B3LYP-D4/C-PCM with no outer waters predicts that [MoF₅(H₂O)]⁻ dissolved in water (octahedral, triplet) has a shortest Mo–F bond length of 1.940 Å, a longest bonded Mo–F distance of 1.978 Å and a r(Mo–O_water) of 2.196 Å.
B3LYP-D4/C-PCM with no outer waters gives [MoOF₅]⁻ dissolved in water (octahedral, singlet) a shortest Mo–F bond length of 1.888 Å, a longest bonded Mo–F distance of 1.995 Å and a Mo–oxo bond length of 1.682 Å.